Simulation summary

1. NiSi (Pnma), pair of substitutional arsenic (replacing silicon) and interstitial hydrogen atoms, MnP-type, supercell with 96 lattice sites: r2SCAN As–H distance in the lowest-energy configuration found 3.77 angstrom